* NiCu3 (space group Pmmn), (001) surface, 12.9 Å film: r²SCAN+rVV10 specific surface energy 2.05 J/m²
* trigonal PbClI (space group P3m1, no. 156): HSE12 calculated bandgap energy 3.70 eV
* monoclinic Ba2MgB2S6 (space group C2/m, no. 12), (100) surface plane, 5.0 Å film: DFT-HSE06 specific surface energy 0.44 J/m²
* cubic AuAgSb (space group F-43m, no. 216), V_Sb^{0}, 24-atom cell: mBEEF average DOS within approximately ±0.4 eV of the Fermi level 0.357 states/eV per atom
* trigonal Sc3Pd2Al3Si (space group P31m, no. 157), Au_Pd, 1 in 12: OFR2 average DOS within approximately ±0.4 eV of the Fermi level 0.477 states/eV per atom
* ZrTa2WC4 (space group R3m): r²SCAN+D3(BJ)-ATM E_form -0.63 eV per atom
* hexagonal TbPdIn (space group P-62m, no. 189): DFT-HSE06 calculated bandgap energy 0.00 eV
* monoclinic BaSr4SnS6 (space group C2/m, no. 12): DFT-PBEsol E_form -1.87 eV per atom
* Na2LaSbTe2S2 (space group P2/m): PET-OMAD-S (machine-learned potential) Debye temperature from elastic wave velocities 201.1 K
* tetragonal Mg2Rh2Al (space group P4/mbm, no. 127): HSE03 average DOS within approximately ±0.4 eV of the Fermi level 0.217 states/eV per atom
* monoclinic Fe5Ni (space group C2/m, no. 12), (010) surface plane, 3.6 Å film: EAM (force field) (remark: not the ground state) specific surface energy 1.73 J/m²
* rhombohedral BaCN2, B_C, 1 in 12: AM05 calculated widest gap in the density of states around E_F 2.189 eV, calculated energy separation between the highest filled and lowest empty states 0.118 eV
* tetragonal ordered Ta0.8Nb0.2W (space group P4/mmm, no. 123), (101) surface plane, 9.4 Å film: DFT-HSE06 vacuum work function 3.94 eV
* SrCuAs (space group P-6m2), (11-20) surface, 8.3 Å film: DFT-HSE06 calculated lowest direct bandgap 0.918 eV
* La5AgZn4, (110)-cut slab, about 8 Å thick, with Li for the outermost Ag: DFT-HSE06 calculated bandgap energy 0.00 eV
* cubic V3Mo (space group Fm-3m, no. 225), (110) surface plane, 8.5 Å film: HISS calculated bandgap energy 0.00 eV
* tavorite LiFeSO4F, vanadium substitutional on sulfur, 1 in 4: HISS (remark: doubtful) calculated widest gap in the density of states around E_F 1.210 eV
* La2Rh2In3 (space group C2/m), Ga substituting for In (next to 2 In, 6 La and 4 Rh), 8.33% Ga: optB88-vdW average DOS within approximately ±0.4 eV of the Fermi level 0.678 states/eV per atom
* tetragonal ordered Sn0.4Ge0.6 (space group I41, no. 80), Ge_i^{0}, 30-atom cell, Sn-rich: DFT-PBEsol formation energy 2.28 eV
* TaSn2PtSe8 (space group P3m1), P substituting for Se (site 5 of 8), 1 in 32: PET-MAD-S 1.6 (machine-learned potential) (remark: doubtful: it includes the strain energy of another functional's geometry) substitution energy 0.78 eV
* Ca2CdAsSb (space group Cmc21), Al substituting for Cd, 1 in 6: DFT-r2SCAN (remark: doubtful) substitution energy 0.64 eV
* chalcopyrite ZnSnAs2 (space group I-42d, no. 122), Pb_Sn, 1 in 8: r²SCAN+SOC substitution energy 0.63 eV
* Hg7SeTe6 (space group Cm), neutral Te vacancy (site 1 of 6), 42-atom cell, from the pure elements: DFT-PBEsol formation energy 1.63 eV
* PdIn2 (space group I4/mcm), (100) surface, 13.1 Å film: DFT-HSE06 vacuum work function 3.72 eV
* hexagonal Li2Ba2SbBi (space group P-6m2, no. 187), (11-20) surface plane, 9.8 Å film: DFT-HSE06 specific surface energy 0.63 J/m²
* monoclinic Ag2CuIn4 (space group C2/m, no. 12), (001) surface plane, 5.4 Å film: DFT-HSE06 (remark: doubtful: it includes the strain energy of another functional's geometry) specific surface energy 0.62 J/m²
* CrRuIrGa, (110)-cut slab, about 10 Å thick: DFT-PBEsol (remark: not the ground state) vacuum work function 4.87 eV
* Co5NiSe8 (space group I-4m2), neutral Ni-on-Se antisite (next to 4 Co), 28-atom cell, from the pure elements: DFT-r2SCAN (remark: doubtful: the cells may be in different spin or electronic states, so their differences needn't come from the stated change) formation energy 2.39 eV
* Mo3N2 (space group R-3c), (10-11) surface, 4.2 Å film: BEEF-vdW calculated bandgap energy 0.00 eV
* paraelectric SnPS3, Se_P, 1 in 8: HISS net magnetic moment of the simulation cell (spin only) 1 Bohr magnetons, largest atomic spin magnetic moment 0.546 Bohr magnetons
* Sr2Ir3Rh (space group R-3m), neutral Sr vacancy, 24-atom cell, from the pure elements: DFT-PBEsol formation energy 3.35 eV
* AgS2 (space group P2/c), neutral S vacancy (site 1 of 2), 24-atom cell, Ag-rich: DFT-r2SCAN formation energy 1.12 eV